[GFN1-xTB (tight binding)] CuAu-ordered GaAlAs2 in P-4m2, -2% biaxial strain in the (001) plane: lowest optical phonon at the zone centre (negative if imaginary) = 50.94 cm⁻¹